* LaFeCo2 (space group R-3m): r²SCAN ε_2 at 3 eV excluding the intraband (Drude) term 15, ε_2 at 5 eV excluding the intraband (Drude) term 5.4